Calculated properties

Task: estimate the r²SCAN+rVV10 result for an inhibitor layer of aniline (bound by aniline → C6H6N* + H*) on bare RuO₂(110) surface (surface cell area 1.18 nm², 0.9 molecules nm⁻²) (remark: another form of the layer is likelier).
Answer: work function 4.92 eV

Task: estimate the PBE0-D3(BJ)//ωB97X-D3(BJ) result for the electron-induced heterolytic cleavage SnCl₃(NH₂) → SnCl₂(NH₂)⁺ + Cl⁻ in the gas phase (remark: not checked against measurements).
Answer: thermochemical threshold energy at 0 K 8.04 eV

Q: What does HSE06 + Boltzmann transport with a constant relaxation time give for Y₃Au₂ [P4/mbm, no. 127] (r2SCAN-optimized geometry) (remark: the same calculation in r2SCAN missed its lab check on Hall coefficients for a constant mean free path)?
A: The ordinary weak-field Hall coefficient at 295 K (negative if electron-like) (field along a) is -3.54 ×10⁻¹⁰ m³/C, the ordinary weak-field Hall coefficient at 295 K (negative if electron-like) (field along c) is 10.9 ×10⁻¹⁰ m³/C and the ordinary weak-field Hall coefficient at 295 K (negative if electron-like) (averaged over directions) is 1.29 ×10⁻¹⁰ m³/C.

Q: What does harmonic transition-state theory on r²SCAN+rVV10//rev-vdW-DF2 give for H–Si bond cleavage in adsorbed SiH on Ru(101̄1), leaving H* and Si* (remark: the same calculation in rev-vdW-DF2 missed its lab check on barriers; the saddle is mainly another motion than the bond's breaking)?
A: The log10 of the forward rate constant in s⁻¹ (200 °C) is 8.1, the log10 of the forward rate constant in s⁻¹ (300 °C) is 9.0, the log10 of the forward rate constant in s⁻¹ (400 °C) is 9.6 and the log10 of the backward rate constant in s⁻¹ (300 °C, per site at unit coverages) is 5.3.

Q: What does r²SCAN+rVV10 give for OH on chlorinated monoclinic HfO₂(1̄11) with 2.3 terminal and 6.9 bridging Cl per nm² (undissociated, 0.76 molecules/nm²) (remark: a bond of the surface opens)?
A: The net Bader charge on the adsorbate is -0.72 e, the vacuum level shift on adsorption is -0.03 eV and the magnitude of the adsorbate's Hirshfeld spin moment is 0.00 μB.

Task: estimate the r²SCAN-D4//ωB97X-D3(BJ) result for SO₂Br₂ → SOBr₂ + O (gas phase) (remark: not checked against measurements).
Answer: bond dissociation energy at 0 K 4.03 eV

Task: estimate the r²SCAN ΔSCF result for O in an interstitial position in β-trisilicon tetranitride (charge 0, atom: N with 1 O at 1.52 Å and 3 Si at 1.78 to 1.87 Å, 1.5 Å from the defect) (remark: such values missed their lab check).
Answer: core-level N 1s binding-energy shift (relative to the same site in the perfect crystal) 2.33 eV, core-level N 1s binding-energy shift (relative to the mean over N's sites in the perfect crystal) 2.43 eV, initial-state part of the N 1s shift (relative to the same site in the perfect crystal) 2.45 eV and final-state (screening) part of the N 1s shift (relative to the same site in the perfect crystal) -0.12 eV

Task: estimate the HSE06 ΔSCF on r²SCAN+rVV10 geometries result for a C atom (bonded to 2 C and N) of intact adsorbed aniline on clean Si(100)-p(2×2) surface with asymmetric dimers (at a coverage of 0.85/nm²) (remark: not checked against measurements; less sure, as electrons probably drifted into a level that the hole pulls down).
Answer: core-level C 1s binding-energy shift (relative to C bonded to N and 2 C in gaseous aniline) -0.49 eV

Task: estimate the HSE06 ΔSCF on r²SCAN+rVV10 geometries result for a surface F atom (bonded to Al; accepting an H bond from O; 0.4 Å above the adsorbate-free surface's top heavy atom) beside intact adsorbed H2O on F/a-Al₂O₃ at 7.2 F atoms nm⁻² (at a coverage of 0.90/nm²) (remark: its lab check passed, but had no case like this; one small patch, and a learned potential made the glass; the surface is metastable, as it has a lower form; a bond of the surface opens).
Answer: core-level F 1s binding energy (from the vacuum level of the adsorbate-free surface, calibrated to one measured line) 691.59 eV

Q: What does transition-state theory on HSE06-D3(BJ)//r²SCAN+rVV10 give for the reaction O-H* + Hf(MeCp)2Me(OMe) → O-Hf(MeCp)2Me* + MeOH (Hf(MeCp)2Me(OMe) = methoxo(methyl)bis(methylcyclopentadienyl)hafnium) at a full inhibitor layer of butylphosphonic acid (bound by BuPO3H2 + OH* → PC4H10O3* + H2O; 3.4 per nm²), less one molecule per cell, on amorphous SiO2 with 4.1 OH per nm² (1.45 nm² cell, gas at 10 Pa) (remark: not checked against measurements; a spectator ligand has slipped on or left its metal; from a constrained structure, not a true saddle; one patch of a glass that a learned potential made; the separated products may be too high; the slab has a lower form; with estimated vibrations)?
A: The log10 of the net rate per site in s⁻¹, ignoring competing reactions (150 °C) is -12.5, the log10 of the net rate per site in s⁻¹, ignoring competing reactions (250 °C) is -11.0 and the log10 of the net rate per site in s⁻¹, ignoring competing reactions (350 °C) is -10.0.

Task: estimate the transition-state theory on r²SCAN+rVV10 result for the reaction OctSH → C8H17S* + H* (by C-H scission; OctSH = 1-octanethiol) on Mo (110), bare (1.54 nm² periodic slab, gas held at 10 Pa) (remark: this method missed its lab check on sticking probabilities; assumes that the H is carried off; with estimated vibrations).
Answer: log10 of the net rate per site in s⁻¹, ignoring competing reactions (150 °C) 3.8, log10 of the net rate per site in s⁻¹, ignoring competing reactions (250 °C) 4.3, log10 of the net rate per site in s⁻¹, ignoring competing reactions (350 °C) 4.2 and log10 of the net rate per site in s⁻¹, ignoring competing reactions (450 °C) 4.2

Q: What does RPBE//rev-vdW-DF2 give for the reaction CH₃C(CH₂)CCH* → CH₂C(CH₂)CCH* + H* on Ru/Si-terminated CsCl-type RuSi(110)?
A: The activation barrier from the adsorbed reactant is 1.34 eV and the energy of the transition state relative to the gas-phase reactant is 0.36 eV.

Task: estimate the r²SCAN+rVV10 result for an In-for-W substitution in 2H-tungsten disulphide (remark: the spin is unsure).
Answer: unpaired electrons (charge 0) 1, unpaired electrons (charge -2) 1, local moment on the In atom (charge 0, in its PAW sphere) 0.01 μB and local moment on the In atom (charge -2, in its PAW sphere) 0.01 μB

Task: estimate the r²SCAN+rVV10 result for one Na atom on free-standing monolayer 1T-HfS2 with one S vacancy in the upper face (where it lands from above) (remark: this method missed its lab check).
Answer: height above the sheet's mid-plane 2.75 Å

Q: What does LAK on r²SCAN geometries give for an O atom (bonded to 3 Zn at 1.85 to 1.95 Å) in amorphous Ga-Zn-O with Ga:Zn = 1:5 (quenched, defect-free, sample ID 1) (remark: such values missed their lab check; a learned potential made the glass)?
A: The quadrupole coupling C_Q of ¹⁷O is 4.44 MHz.

Q: What does DFT-HSE06 give for a Ni-for-Si substitution in zinc-blende SiGe (ordered-alloy cell, N↑ − N↓ equivalent to 1 μB with defect charge -1 and 2 μB with defect charge -2) (remark: the spin is unsure; such values missed their lab check)?
A: The relaxation energy (charge -1, from the geometry of charge -2) is 0.11 eV, the Huang Rhys factor (charge -1, from the geometry of charge -2) is 7.7, the effective phonon energy (charge -1, along the -1/-2 configuration coordinate) is 14 meV, the relaxation energy (charge -2, from the geometry of charge -1) is 0.11 eV, the Huang Rhys factor (charge -2, from the geometry of charge -1) is 8.2 and the effective phonon energy (charge -2, along the -1/-2 configuration coordinate) is 13 meV.